First-principles data

| formula | symmetry | system | lab value | method | result |
|---|---|---|---|---|---|
| CuZr | Cm, No. 8 | - | CuZr (amorphous): density = 7.404 g/cm³ | DFT-r2SCAN | unit-cell edge length a 6.567 Å; cell length b 8.233 Å; lattice constant c 5.272 Å; volumetric mass density 7.399 g/cm^3; mean NN distance 2.631 Å; conventional unit cell angle β 102.8 degrees |
| VS2H | R3m, No. 160 | uniaxial strain ε = +2% along [1-100] | - | HSE06+D3 | unit-cell edge length a 3.132 Å; lattice constant c 18.90 Å; volumetric mass density 3.649 g/cm^3; mean NN distance 2.071 Å; shortest bond length from V to its first coordination sphere 1.785 Å; d_max from V to its first coordination shell 1.819 Å |
| BSeS | P-1, No. 2 | - | - | r2SCAN+D3(BJ) | unit-cell edge length a 4.125 Å; cell length b 5.692 Å; lattice constant c 6.272 Å; volumetric mass density 2.963 g/cm^3; mean NN distance 1.853 Å |
| Ir2Rh3Ag | P3m1 | +1.5% uniaxial strain along [0001] | - | DFT-r2SCAN | unit-cell edge length a 2.721 Å; lattice constant c 13.68 Å; volumetric mass density 15.16 g/cm^3; mean NN distance 2.688 Å; shortest bond length from Rh to its first coordination sphere 2.673 Å; d_max from Rh to its first coordination shell 2.909 Å |
| HfTa2C | Cmmm | Cmmm order with 67% unlike pairs | - | DFT-r2SCAN | unit-cell edge length a 4.790 Å; cell length b 8.673 Å; lattice constant c 3.086 Å; volumetric mass density 14.31 g/cm^3; mean NN distance 2.204 Å |
| Co4Ru5 | I4/mmm | +2% uniaxial strain along [110] | - | DFT-r2SCAN | unit-cell edge length a 7.767 Å; lattice constant c 3.640 Å; volumetric mass density 11.21 g/cm^3; mean NN distance 2.546 Å; shortest bond length from Co to its first coordination sphere 2.543 Å; d_max from Co to its first coordination shell 2.609 Å |
| BaLaFeSnO6 | Pc, No. 7 | NSP calculation | - | DFT-r2SCAN | unit-cell edge length a 5.642 Å; cell length b 5.632 Å; lattice constant c 9.715 Å; volumetric mass density 7.202 g/cm^3; mean NN distance 2.087 Å |
| GdCoPb5 | P4/mmm | +2% biaxial strain in the (001) plane | - | DFT-PBEsol | unit-cell edge length a 4.832 Å; lattice constant c 7.781 Å; volumetric mass density 11.45 g/cm^3; mean NN distance 3.008 Å; shortest bond length from Gd to its first coordination sphere 3.376 Å; d_max from Gd to its first coordination shell 3.417 Å |
| Y5HfN6 | C2/m, No. 12 | at a pressure of 5 GPa | - | DFT-r2SCAN | unit-cell edge length a 5.856 Å; cell length b 10.14 Å; lattice constant c 5.851 Å; volumetric mass density 7.171 g/cm^3; mean NN distance 2.327 Å; shortest bond length from N to its first coordination sphere 2.282 Å |
| Au4Ag2Cd3 | C2/m, No. 12 | biaxial ε∥ = -2.4%, (010) plane | - | DFT-r2SCAN | unit-cell edge length a 9.353 Å; cell length b 3.154 Å; lattice constant c 11.62 Å; volumetric mass density 13.32 g/cm^3; mean NN distance 2.800 Å; shortest bond length from Cd to its first coordination sphere 2.733 Å |
| Sc2FeZn4Ge2 | I4/mmm, No. 139 | magnetic moments reversed on every other (001) plane | - | DFT-r2SCAN | unit-cell edge length a 3.905 Å; lattice constant c 19.95 Å; volumetric mass density 6.031 g/cm^3; mean NN distance 2.599 Å |
| MoWSb3 | Cm, No. 8 | - | - | DFT-r2SCAN | unit-cell edge length a 14.63 Å; cell length b 3.409 Å; lattice constant c 10.51 Å; volumetric mass density 10.05 g/cm^3; mean NN distance 2.724 Å; conventional unit cell angle β 125.5 degrees |
| Sr8AuN4 | R-3m, No. 166 | - | - | DFT-r2SCAN | unit-cell edge length a 7.718 Å; lattice constant c 21.64 Å; volumetric mass density 4.257 g/cm^3; mean NN distance 2.652 Å |
| MnPd5 | Amm2 | -0.75% uniaxial strain along [100] | - | DFT-PBEsol | unit-cell edge length a 4.437 Å; cell length b 8.201 Å; lattice constant c 4.751 Å; volumetric mass density 11.28 g/cm^3; mean NN distance 2.719 Å; shortest bond length from Pd to its first coordination sphere 2.713 Å |
| NbP6O12 | R-3 | -1.2% biaxial strain in the (0001) plane | - | r2SCAN+D3(BJ) | unit-cell edge length a 10.02 Å; lattice constant c 9.200 Å; volumetric mass density 2.934 g/cm^3; mean NN distance 1.633 Å; shortest bond length from P to its first coordination sphere 1.595 Å; d_max from P to its first coordination shell 1.652 Å |
| SnSe | I4/m | +0.8% biaxial strain in the (001) plane | unstrained SnSe (orthorhombic distorted rock salt, Pnma): density = 6.18 g/cm³ (300 K) | DFT-HSE06 | unit-cell edge length a 11.96 Å; lattice constant c 3.917 Å; volumetric mass density 4.689 g/cm^3; mean NN distance 2.703 Å; shortest bond length from Se to its first coordination sphere 2.703 Å; d_max from Se to its first coordination shell 3.295 Å |